First-principles data

## zinc-blende CuCl in F-43m
r²SCAN+D4 results
zone-centre transverse optical phonon frequency: 164 cm^-1
measured: zone-centre TO phonon 161 cm⁻¹ (zincblende)

## fluorite-type strontium chloride
r²SCAN0 results
zone-centre transverse optical phonon frequency: 142 cm^-1
measured: zone-centre TO phonon 148 cm⁻¹ (fluorite, 298 K)

## scheelite calcium tungstate
r²SCANh results
remark: the highest polar mode's
zone-centre transverse optical phonon frequency: 805 cm^-1

## orthorhombic lithium metagermanate in No. 36
r²SCAN0 results
remark: the highest polar mode's
zone-centre transverse optical phonon frequency: 846 cm^-1

## trigonal cesium hexafluorohafnate in No. 164
r²SCANh results
remark: the highest polar mode's
zone-centre transverse optical phonon frequency: 475 cm^-1

## ZnWO4 in P2/c
HSE06 hybrid DFT results
remark: the highest polar mode's
zone-centre transverse optical phonon frequency: 886 cm^-1

## rock-salt NaBr in Fm-3m
r²SCAN+D3 results
zone-centre transverse optical phonon frequency: 150 cm^-1
measured: zone-centre TO phonon 135 cm⁻¹ (far-infrared spectroscopy)

## rock-salt SrS in Fm-3m
SCAN results
zone-centre transverse optical phonon frequency: 194 cm^-1
measured: zone-centre TO phonon 194 cm⁻¹ (NaCl type)

## calcite-type FeBO3 in R-3c
r²SCAN+D4 results
remark: the highest polar mode's
zone-centre transverse optical phonon frequency: 1202 cm^-1

## gallium phosphide
PET-OMat, harmonic, on a structure that the potential relaxed and DFT didn't results
zone-centre transverse optical phonon frequency: 346 cm^-1
measured: zone-centre TO phonon 367 cm⁻¹ (zincblende, Raman)

## hetaerolite (zinc manganite)
BLYP results
remark: the highest polar mode's
zone-centre transverse optical phonon frequency: 558 cm^-1

## wurtzite CdS in P63mc
r²SCAN+rVV10 results
remark: the highest polar mode's
zone-centre transverse optical phonon frequency: 238 cm^-1
measured: zone-centre TO phonon 228 cm⁻¹ (wurtzite, A1 (E parallel to c))

## cubic KTO in No. 221
AM05 results
remark: the highest polar mode's
zone-centre transverse optical phonon frequency: 519 cm^-1

## zinc-blende AlAs in F-43m
GGA-PBEsol results
zone-centre transverse optical phonon frequency: 353 cm^-1
measured: zone-centre TO phonon 360 cm⁻¹ (298 K)

## monoclinic Li3NiCoMnO6 in No. 5
revPBE+D3 results
remark: the highest polar mode's
zone-centre transverse optical phonon frequency: 584 cm^-1

## rock-salt NaCl in Fm-3m
BLYP results
zone-centre transverse optical phonon frequency: 138 cm^-1
measured: zone-centre TO phonon 164 cm⁻¹ (300 K, reststrahlen frequency)